{"formula": "interstitial H in amorphous In2O3 (in cells of 150 atoms)", "case": "simulation cell of 150 atoms, sample ID 6", "xc": "DFT-r2SCAN", "remark": "a learned potential made the glass; not checked against measurements", "mean energy over all O sites relative to the most stable form found, charge +1 [eV]": 0.99, "standard deviation of the energy over all O sites, charge +1 [eV]": 0.38}